{"formula": "L12 Co₃W", "xc": "EAM (force field)", "elastic stiffness coefficient c11 [GPa]": 162.7, "elastic stiffness coefficient c12 [GPa]": 211.5, "elastic stiffness coefficient c44 [GPa]": 123.1}
{"formula": "L11 CuPt", "sg": "R-3m", "xc": "MACE-MPA-0 (machine-learned potential)", "volume per atom [Å3/atom]": 14.0}
{"formula": "CuPbBaO₃", "sg": "Imm2", "case": "P = 2.5 GPa", "xc": "PBEsol", "calculated band gap E_g [eV]": 0.00}
{"formula": "SnTiPb₂O₆", "sg": "Pmm2", "xc": "revPBE", "remark": "doubtful: it includes the strain energy of another functional's geometry", "formation energy per atom [eV per atom]": -1.71}
{"formula": "Al₂InAs₃", "sg": "P3m1", "xc": "PET-MAD-S 1.6 (machine-learned potential)", "elastic stiffness coefficient c44 [GPa]": 30.12}
{"formula": "arsenopyrite iron arsenic sulfide", "case": "sheared by +2.25% between the [100] and [010] axes", "xc": "PBEsol", "mean nearest-neighbour (NN) spacing [Å]": 2.223, "shortest bond length from S to its first coordination sphere [Å]": 2.150, "longest center-to-vertex distance in the S coordination polyhedron [Å]": 2.403}
{"formula": "Zr₃Ta₃Sb₂", "sg": "Pmm2", "xc": "PET-OMat-S (machine-learned potential)", "bulk modulus K [GPa]": 126}
{"formula": "sulfur (S)", "sg": "P3₂21", "xc": "PBE+D3(BJ)", "G_VRH [GPa]": 10.86, "Young's modulus (Voigt–Reuss–Hill average) [GPa]": 27.32, "elastic stiffness coefficient c11 [GPa]": 17.02, "elastic stiffness coefficient c12 [GPa]": 6.18, "elastic stiffness coefficient c13 [GPa]": 14.53, "experiment": "S (Fddd): Young's modulus = 19.5 GPa; S (orthorhombic, Fddd): shear modulus = 5.3 GPa (single crystal, 298 K, isotropic aggregate value)"}